Q: What does a mean-field microkinetic model on rev-vdW-DF2 (worse than guessing on published processes) give for thermal ALD of CoSi2 on Co/Si-terminated CoSi2(110) from Co(CH2CHCH2)(CO)3, then Si2Cl6, then H2 (doses: 10 Pa for 2 s then 100 Pa for 10 s then 100 Pa for 10 s, with 5 s purges) (remark: this model missed its lab check; the model has no sink for the precursor's carbon, so any that stays limits growth; self-limited growth, with solid C favoured)?
A: The net number of Co atoms deposited per unit area per cycle at 400 °C is 0.31 atoms/nm² and the net number of Si atoms deposited per unit area per cycle at 400 °C is 0.62 atoms/nm².